Calculated properties

[r2SCAN meta-GGA] monoclinic Ba2 Ca3 Pd2 in C2/m, no. 12: shortest Ca–Pd bond length = 2.95 Å, shortest Ba–Pd bond length = 3.23 Å
[r2SCAN meta-GGA] orthorhombic Er2 O6 U1 in Immm, no. 71: shortest U–O bond length = 2.15 Å, shortest Er–O bond length = 2.30 Å
[r2SCAN+rVV10] orthorhombic Ag2 Cs2 Te4 Ti1 in C222, no. 21: shortest Ti–Te bond length = 2.64 Å, shortest Ag–Te bond length = 2.78 Å, shortest Cs–Te bond length = 3.83 Å
[r2SCAN meta-GGA] orthorhombic Ba2 Np2 O7 in Imma, no. 74: shortest Np–O bond length = 2.02 Å, shortest Ba–O bond length = 2.57 Å
[r2SCAN+rVV10] monoclinic La4 Te3 in C2/m, no. 12: shortest La–Te bond length = 3.21 Å
[r2SCAN+rVV10] orthorhombic Ag2 I4 K1 Li1 in I222, no. 23: shortest Ag–I bond length = 2.72 Å, shortest Li–I bond length = 2.74 Å, shortest K–I bond length = 3.56 Å
[r2SCAN+rVV10] triclinic C3 Fe1 O3 S1 in P-1, no. 2: shortest C–O bond length = 1.14 Å, shortest Fe–C bond length = 1.76 Å, minimum S–S interatomic distance = 2.02 Å
[r2SCAN+rVV10] SrZrAs2 in R-3m: shortest Zr–As bond length = 2.77 Å, shortest Sr–As bond length = 3.08 Å
[r2SCAN+rVV10] V5S8 in P312: shortest V–S bond length = 2.34 Å
[r2SCAN meta-GGA] trigonal Cs1 H6 Na1 Si1 in P312, no. 149: shortest Si–H bond length = 1.60 Å, shortest Na–H bond length = 2.22 Å, shortest Cs–H bond length = 2.91 Å
[r2SCAN+rVV10] BiSnSe2I in P21/m: shortest Sn–Se bond length = 2.76 Å, shortest Bi–Se bond length = 2.88 Å, shortest Bi–I bond length = 3.13 Å
[r2SCAN+rVV10] triclinic C10H13N3O3 in P-1, no. 2: shortest H–N bond length = 1.02 Å, shortest C–H bond length = 1.08 Å, shortest C–O bond length = 1.24 Å, shortest O–N bond length = 1.25 Å, shortest C–N bond length = 1.34 Å
[r2SCAN meta-GGA] CaLaPt10Sb2 in R-3: shortest Pt–Sb bond length = 2.52 Å, minimum Pt–Pt interatomic distance = 2.72 Å, shortest La–Pt bond length = 3.10 Å, shortest Ca–Pt bond length = 3.17 Å
[r2SCAN meta-GGA] ScMoB2 in Amm2: minimum B–B interatomic distance = 1.82 Å, shortest Mo–B bond length = 2.30 Å, shortest Sc–B bond length = 2.46 Å
[r2SCAN meta-GGA] monoclinic Cu1 Mn1 Rb1 S3 in P2_1/m, no. 11: shortest Cu–S bond length = 2.27 Å, shortest Mn–S bond length = 2.38 Å, shortest Rb–S bond length = 3.33 Å
[r2SCAN+rVV10] orthorhombic Ac1 Cu1 Ra1 Te3 in Cmcm, no. 63: shortest Cu–Te bond length = 2.66 Å, shortest Ac–Te bond length = 3.22 Å, shortest Ra–Te bond length = 3.57 Å